Simulation summary

DFT-r2SCAN predicts that ZrTaN3 (R3c) has a shear modulus of 80.2 GPa and a Young's modulus of elasticity of 217 GPa. DFT-PBEsol predicts that Ti2VRu6SnGe2 (I4/mmm) has a shear modulus of 120 GPa and a Young's modulus of elasticity of 310 GPa.